DFT results

| crystal | symmetry | case | functional | surface energy γ [J m-2] |
|---|---|---|---|---|
| Hg2SiS4 | I-42m | (100) slab, 8.7 Å thick film | PBEsol | 0.2 |